{"formula": "Bi5 Ca8 Pb1", "sg": "I4̄", "xc": "r²SCAN+rVV10", "largest atomic moment [μB]": 0.58, "magnetisation [T]": 0.00, "lead of parallel spins over the best other order [meV per magnetic atom]": -109}
{"formula": "Ag1 O6 Ta1 W1", "sg": "Ima2", "xc": "HSE", "calculated band gap [eV]": 3.87}